MACE-MPA-0 (machine-learned potential) gives TiHfBaEuO6 [F-43m] a formation energy per atom of -3.4 eV atom⁻¹.

vdW-DF-C09 gives cubic CsPbBr3 [Pm-3m] (remark: doubtful: it includes the strain energy of another functional's geometry) a formation energy per atom of -1.7 eV atom⁻¹.

GGA-PBE predicts that KInP2O7 [C2] (remark: doubtful: it includes the strain energy of another functional's geometry) has a formation energy per atom of -2.1 eV atom⁻¹.

PBE+U predicts that Ba4MnTaO8 (barium manganese tantalum oxide) [Cmmm] has a formation energy per atom of -3.1 eV atom⁻¹.